Calculated properties

At the r²SCAN+rVV10 level, La–Ti–Si–O glass (22.2 at.% La, 13 at.% Ti, 1.9 at.% Si and 63 at.% O) (remark: a learned potential made the glass) shows a mass density (ρ) of 5.48 g/cm³.
At the r2SCAN level, WMoB glass (atomic ratio W:Mo:B = 57:12:31) (remark: a learned potential made the glass) shows a mass density (ρ) of 15.2 g/cm³.
At the r²SCAN+rVV10 level, amorphous Al74Si26 oxynitride with 11% N (remark: a learned potential made the glass) shows a mass density (ρ) of 3.00 g/cm³.
At the a learned potential level, GeSiTe glass (atomic ratio Ge:Si:Te = 21:16:63) shows a mass density (ρ) of 4.784 g/cm³, a number density n of 28.769 atoms/nm³ and a MCN of 2.769.
According to r²SCAN+rVV10, amorphous Zr72Si13Ti10Al5 oxide (remark: a learned potential made the glass) has a mass density (ρ) of 4.895 g/cm³, a tensile modulus of 125.929 GPa, an average cation CN of 6.035, a mean bond distance of 2.064 Å and a formation energy of -3.498 eV atom⁻¹.
According to r²SCAN+rVV10, amorphous Sn58In24Ga18 oxide (remark: a learned potential made the glass) has a mass density (ρ) of 6.40 g/cm³.
At the r²SCAN+rVV10 level, AsTeSe glass (atomic ratio As:Te:Se = 39:33:28) (remark: a learned potential made the glass) shows a mass density (ρ) of 5.00 g/cm³.
At the r²SCAN+rVV10 level, Si–P–O glass (22.9 at.% Si, 8.9 at.% P and 68.2 at.% O) (remark: a learned potential made the glass) shows a mass density (ρ) of 2.353 g/cm³, a tensile modulus of 60.818 GPa, an average cation CN of 4.042, a mean bond distance of 1.602 Å and a formation energy of -2.737 eV atom⁻¹.
According to r²SCAN+rVV10, Si–Ba–Al–O–N glass (28.1 at.% Si, 5.6 at.% Ba, 3.8 at.% Al, 52.5 at.% O and 10 at.% N) (remark: a learned potential made the glass; the cells have voids) has a mass density (ρ) of 3.06 g/cm³.
At the r²SCAN+rVV10 level, In–Zn–Al–O glass (26.1 at.% In, 10.1 at.% Zn, 5.9 at.% Al and 58 at.% O) (remark: a learned potential made the glass) shows a mass density (ρ) of 6.231 g/cm³, a tensile modulus of 108.380 GPa, an average cation CN of 5.210, a mean bond distance of 2.086 Å and a formation energy of -1.939 eV atom⁻¹.
At the r²SCAN+rVV10 level, Sn–Si–Al–O glass (27 at.% Sn, 4.1 at.% Si, 2.7 at.% Al and 66.2 at.% O) (remark: a learned potential made the glass) shows a mass density (ρ) of 5.95 g/cm³.
According to r²SCAN+rVV10, Ga–La–Te–O glass (8.3 at.% Ga, 7.9 at.% La, 19.8 at.% Te and 64 at.% O) (remark: a learned potential made the glass) has a mass density (ρ) of 5.53 g/cm³.